First-principles data

At the GGA-PBEsol level, a 2D form of Al₂GaIn₃Se₄Te₂ (uniaxially strained by +0.75% along a shortest lattice vector) shows an in-plane transverse strain of -0.189 %.